DFT results

ScPdSb(110) [F-43m] on top of Na2S5(110) [Pnma] by r2SCAN+rVV10 with HSE06 band edges -> valence offset (film less substrate) 1.68 eV, conduction offset (film less substrate) -0.704 eV